compound, symmetry, theory, result
MnFeP2, Pmc21, DFT-r2SCAN, bulk modulus 148 GPa
Lu17Al6TaO36, P1, DFT-r2SCAN, shear modulus 77 GPa; Young's modulus 202 GPa